Calculated properties

ωB97M(2)//PBE0-D3(BJ) gives the gas-phase reaction Zr(NHtBu)4 → Zr(NH2)(NHtBu)3 + Me2C=CH2 (remark: not checked against measurements) a ΔH‡ (298 K), one step of 280.6 kJ/mol.
ωB97M-V//PBE0-D3(BJ) predicts that the gas-phase reaction Al(CH3CH(CH2)CH3)2(CH2CHCH2) → AlH(CH3CH(CH2)CH3)(CH2CHCH2) + CH3C(CH2)CH3 (remark: this method missed its lab check on main-group barriers; a bond opens before this saddle, over an unknown barrier) has an enthalpy of activation at 298 K for a single step of 113.2 kJ/mol.